Ge2BiGaTe5 (P3m1, #156); DFT-LDA (remark: doubtful: the cells may differ in a second way, such as a distortion that only some of them made, so their differences needn't come from the stated change); near-Fermi-level density of states (DOS, window half-width ≈ 0.2 eV) 0.381 states/eV per atom